Calculated properties

| Compound | Symmetry | Case | Method | Remark | Result |
|---|---|---|---|---|---|
| TaMoPt2Se8 | P-6m2 | +1.6% uniaxial strain along [1-100] | r2SCAN+rVV10 | - | density of states within about 0.4 eV of the Fermi level 0.518 states/eV per atom; energy relative to the unstrained cell 1.789 meV/atom; uniaxial stress, positive in tension 1.648 GPa |
| HfNbV2O8 | P2 | ferromagnetic (001) planes stacked antiferromagnetically | optB86b-vdW | doubtful | density of states within about 0.4 eV of the Fermi level 0.560 states/eV per atom; spin polarisation near the Fermi level 0.73 % |
| Hf6C5N | P-3m1 | - | PW91 | - | density of states within about 0.4 eV of the Fermi level 0.148 states/eV per atom |
| NbW3SSe7 | P3m1 | +2% axial strain along [1-100] at fixed cross-section | PBE | - | density of states within about 0.4 eV of the Fermi level 0.208 states/eV per atom |